First-principles data

crystal; case; method; remark; result
amorphous In-Ga-Zn oxide (In:Ga:Zn = 10:1:1); "O atom (of a hydroxyl; neighbours In at 2.23 Å (which has 6 O), In at 2.35 Å (6 O), In at 2.41 Å (6 O); H at 0.971 Å; 0.97 Å from the defect) at interstitial H (charge +1; as a hydroxyl; nearest metals In at 2.5 Å, In at 2.6 Å, In at 2.6 Å, In at 2.9 Å and In at 3.1 Å)"; r2SCAN ΔSCF; "a learned potential made the glass; without the cell's charged background, about 0.2 eV higher per unit of positive charge"; core-level O 1s binding-energy shift (relative to its element's mean in the defect-free film) 1.45 eV
cuprite cuprous oxide; V_{O}-V_{O} associate, charge 0, atom: O with 4 Cu at 1.86 to 1.96 Å, 3.4 Å from the defect; HSE06 ΔSCF on r2SCAN geometries; such values missed their lab check; core-level O 1s binding-energy shift (relative to the perfect crystal) -0.37 eV
α-quartz silica; C_{Si}-Hf_{Si} associate, charge 0, atom: O with 1 C at 1.36 Å and 1 Hf at 1.96 Å, 1.4 Å from the defect; PBEsol ΔSCF on r2SCAN geometries; such values missed their lab check; core-level O 1s binding-energy shift (relative to the perfect crystal) -0.40 eV
monoclinic HfO2(001) on amorphous SiO2; "O atom (bonded to 1 Si at 1.69 Å and 2 Hf at 2.12 Å; 2.8 Å from the defect's centre; 0.1 Å into the monoclinic HfO2 from the interface) at interstitial H (charge -1; 2.3 Å into the amorphous SiO2 from the interface) in a stack"; r2SCAN ΔSCF on HSE06 geometries; "atoms' shifts narrowly missed their lab check; one small model of the interface; includes a wider rearrangement of the stack; atoms move off their sites"; core-level O 1s binding-energy shift (relative to the mean line inside the monoclinic HfO2 without the defect) 0.52 eV